DFT results

| crystal | symmetry | case | theory | result | expt. |
|---|---|---|---|---|---|
| Co₄NiSi₁₀ (cobalt nickel silicide) | C2/m | uniaxial strain ∥ [010]: -2.4% | PET-OMat-S (machine-learned potential) | mean atomic volume 12.8 A^3/atom | - |
| hafnium nitride iodide | - | isolated sheet, +2% in-plane biaxial strain | HSEsol | conduction band minimum below the vacuum level 3.95 eV | - |
| Ag₅Pb₂O₆ (silver lead oxide) | P3̄1m | -3.6% [0001] uniaxial strain, lateral dimensions fixed | vdW-DF-C09 | calculated band gap E_g 0.00 eV | unstrained Ag5Pb2O6 (P-31m): band gap = 0 eV (a metal, no gap) |
| Sn2ZrPbO6 | Fm-3m | - | r2SCAN meta-GGA | calculated band gap E_g 2.15 eV | - |